Formula & Space group & System & Method & Remark & Result \\
\hline
Y2TeSe & R3m & P substituting for Se, 1 in 7 & PET-OMAD-S (machine-learned potential) & - & substitution energy 0.09 eV \\
In-Ga-Bi compound In$_6$GaBi$_2$ & C2/m & (110)-oriented surface, 9.3 Å thin film & DFT-HSE06 & - & calculated E$_{gap}$ 0.00 eV \\
HoOF & R-3m & - & DFT-r2SCAN & - & atomic volume 13.1 Å³/atom \\
SrY3Zn4 & P4/mmm & neutral Sr vacancy, 32-atom cell & DFT-r2SCAN & doubtful: the result may have an error that comes from the set-up or the analysis & average nearest-neighbor outward relaxation at the defect site -0.106 angstrom \\